DFT results

CsSi4(SeH)3Se7 [P1] by r2SCAN+rVV10 → maximum Brillouin figure of merit n⁷p²/(ρv) 1772.7 10⁻⁹ m² s/kg, pressure dependence of the mean index of refraction d⟨n⟩/dP 113.60 10⁻³ per GPa, highest photoelastic stress coefficient 61.21 per TPa, max. AOFM for longitudinal acoustic waves 271.8 10⁻¹⁵ s³/kg
rubidium calcium arsenide RbCaAs [P4/nmm] by r2SCAN+rVV10 → maximum Brillouin figure of merit n⁷p²/(ρv) 28.4 10⁻⁹ m² s/kg, pressure dependence of the mean index of refraction d⟨n⟩/dP -3.55 10⁻³ per GPa, highest photoelastic stress coefficient 21.4 per TPa, max. AOFM for longitudinal acoustic waves 10.17 10⁻¹⁵ s³/kg
PbBi6O4(PO4)4 [P-1] by r2SCAN+rVV10 → maximum Brillouin figure of merit n⁷p²/(ρv) 165.2 10⁻⁹ m² s/kg, pressure dependence of the mean index of refraction d⟨n⟩/dP 6.63 10⁻³ per GPa, highest photoelastic stress coefficient 10.4 per TPa, max. AOFM for longitudinal acoustic waves 5.15 10⁻¹⁵ s³/kg
BiSbO3 [P21/c] by r2SCAN+rVV10 → maximum Brillouin figure of merit n⁷p²/(ρv) 1079 10⁻⁹ m² s/kg, pressure dependence of the mean index of refraction d⟨n⟩/dP 34.03 10⁻³ per GPa, highest photoelastic stress coefficient 26.89 per TPa, max. AOFM for longitudinal acoustic waves 94.95 10⁻¹⁵ s³/kg
sodium aluminum antimonide Na3AlSb2 [Ibam] by r2SCAN+rVV10 → maximum Brillouin figure of merit n⁷p²/(ρv) 1716 10⁻⁹ m² s/kg, pressure dependence of the mean index of refraction d⟨n⟩/dP 13.64 10⁻³ per GPa, highest photoelastic stress coefficient 107.38 per TPa, max. AOFM for longitudinal acoustic waves 71.11 10⁻¹⁵ s³/kg
Zn(NO3)2 (zinc nitrate) [R3] by r2SCAN+rVV10 → maximum Brillouin figure of merit n⁷p²/(ρv) 218.8 10⁻⁹ m² s/kg, pressure dependence of the mean index of refraction d⟨n⟩/dP 11.70 10⁻³ per GPa, highest photoelastic stress coefficient 25.5 per TPa, max. AOFM for longitudinal acoustic waves 8.28 10⁻¹⁵ s³/kg
RbInSi2S6 [P32] by r2SCAN+rVV10 → maximum Brillouin figure of merit n⁷p²/(ρv) 872.5 10⁻⁹ m² s/kg, pressure dependence of the mean index of refraction d⟨n⟩/dP 32.21 10⁻³ per GPa, highest photoelastic stress coefficient 18.7 per TPa, max. AOFM for longitudinal acoustic waves 23.98 10⁻¹⁵ s³/kg
rubidium chloride RbCl3 [Pnma] by r2SCAN+rVV10 → maximum Brillouin figure of merit n⁷p²/(ρv) 1466 10⁻⁹ m² s/kg, pressure dependence of the mean index of refraction d⟨n⟩/dP 45.32 10⁻³ per GPa, highest photoelastic stress coefficient 126.35 per TPa, max. AOFM for longitudinal acoustic waves 94.82 10⁻¹⁵ s³/kg
cubic perovskite CsHgF3 by r2SCAN+rVV10 → maximum Brillouin figure of merit n⁷p²/(ρv) 29.2 10⁻⁹ m² s/kg, pressure dependence of the mean index of refraction d⟨n⟩/dP 2.32 10⁻³ per GPa, highest photoelastic stress coefficient 8.2 per TPa, max. AOFM for longitudinal acoustic waves 1.78 10⁻¹⁵ s³/kg
barium magnesium phosphide BaMg2P2 [P-3m1] by r2SCAN+rVV10 → maximum Brillouin figure of merit n⁷p²/(ρv) 462 10⁻⁹ m² s/kg, pressure dependence of the mean index of refraction d⟨n⟩/dP 5.24 10⁻³ per GPa, highest photoelastic stress coefficient 17.57 per TPa, max. AOFM for longitudinal acoustic waves 5.09 10⁻¹⁵ s³/kg
ordered CsBr1.5Cl1.5 [R3m] by r2SCAN+rVV10 → maximum Brillouin figure of merit n⁷p²/(ρv) 1142 10⁻⁹ m² s/kg, pressure dependence of the mean index of refraction d⟨n⟩/dP 51.25 10⁻³ per GPa, highest photoelastic stress coefficient 54.2 per TPa, max. AOFM for longitudinal acoustic waves 110.81 10⁻¹⁵ s³/kg
K3WO3F3 [R3] by r2SCAN+rVV10 → maximum Brillouin figure of merit n⁷p²/(ρv) 80.8 10⁻⁹ m² s/kg, pressure dependence of the mean index of refraction d⟨n⟩/dP 10.12 10⁻³ per GPa, highest photoelastic stress coefficient 4.16 per TPa, max. AOFM for longitudinal acoustic waves 4.70 10⁻¹⁵ s³/kg